Simulation summary

With rev-vdW-DF2, we obtain for CH3CH(CH3)OH* → CH3CH(CH2)OH* + H* on Ru(0001) with 1.9 chd per nm² (1.59 nm² cell, chd: 1,3-cyclohexadiene) (remark: this method missed its lab check on clean surfaces' barriers; any barrier to entering the layer is left out) an energy of the transition state relative to the gas-phase reactant of 0.01 eV.
With optB88-vdW//rev-vdW-DF2, we obtain for the reaction SiH3CH3* → CH3* + SiH3* on Si-terminated TaSi2(10-12) precovered with 6.5 I per nm² (1.53 nm² cell) (remark: the same calculation in rev-vdW-DF2 missed its lab check on clean surfaces' barriers; the barrier may be far too high, as the path may not begin at the reactant's lowest pose; the surface itself rearranges; the search may have missed a lower arrangement of the layer; only an estimate, as no saddle converged) an energy of the transition state relative to the gas-phase reactant of 1.89 eV.
With RPBE//rev-vdW-DF2, we obtain for the reaction CH3CH2I* → CH3CHI* + H* on Ir(111) precovered with 1.9 (MeCp) per nm² (1.61 nm² cell) (remark: the barrier may be too high, as the path starts above the reactants' lowest state; any barrier to entering the layer is left out) an energy of the transition state relative to the gas-phase reactant of 1.64 eV.
Calculations on the reaction SiH4* → SiH3* + H* on Si-terminated IrSi(011) (axes b < a < c) precovered with 2.5 CH2CHCH2 per nm² (A = 1.57 nm²) with optB88-vdW//rev-vdW-DF2 (remark: the same calculation in rev-vdW-DF2 missed its lab check on clean surfaces' barriers; any barrier to entering the layer is left out) yield an energy of the transition state relative to the gas-phase reactant of -0.15 eV.
Calculations on the reaction AlCl* → Al* + Cl* on Al/Rh-terminated RhAl(110) precovered with 7.9 P per nm² (1.01 nm² cell) with rev-vdW-DF2 (remark: this method missed its lab check on clean surfaces' barriers; the layer has a lower arrangement that the search missed; the barrier may be too high, as the path starts above the reactants' lowest state; the surface itself rearranges; counts from the reactant's rearranged layer; the top may be too high, as its layer is in a higher form than the reactant's; the search may have missed a lower arrangement of the layer) yield an energy of the transition state relative to the gas-phase reactant of -0.23 eV and an energy of the transition state less that on the clean surface, both relative to the gas of 1.87 eV.
With r2SCAN+rVV10//rev-vdW-DF2, we obtain for the reaction Si3H8* → SiH3SiHSiH3* + H* on Ni-terminated δ-Ni2Si(100) (axes b < a < c) precovered with 2.9 CH2CHCH2 per nm² (1.05 nm² cell) (remark: the same calculation in rev-vdW-DF2 missed its lab check on clean surfaces' barriers; the layer rearranges into a higher form than its reference, and a lower one may exist) an energy of the transition state relative to the gas-phase reactant of -2.38 eV and an energy of the transition state less that on the clean surface, both relative to the gas of 1.04 eV.
Calculations on the SiH3CH3* → CH3* + SiH3* step on Si-terminated tetragonal-phase MoSi2(112) at an Cl pre-coverage of 8.1 nm⁻² (A = 1.24 nm²) with rev-vdW-DF2 (remark: this method missed its lab check on clean surfaces' barriers; the layer has a lower arrangement that the search missed; the surface itself rearranges; the layer rearranges into a higher form than its reference, and a lower one may exist; may include a further rebuilding of the surface) yield an energy of the transition state relative to the gas-phase reactant of 2.23 eV and an energy of the transition state less that on the clean surface, both relative to the gas of 1.30 eV.
With rev-vdW-DF2, we obtain for the reaction Co(tmeda)Cl2* → CoCl2* + tmeda* on Si-terminated CoSi2(111) precovered with 5.4 CH3 per nm² (1.49 nm² cell, tmeda: tetramethylethylenediamine) (remark: this method missed its lab check on clean surfaces' barriers; the surface itself rearranges; any barrier to entering the layer is left out; DFT didn't follow the whole path) an energy of the transition state relative to the gas-phase reactant of -1.02 eV.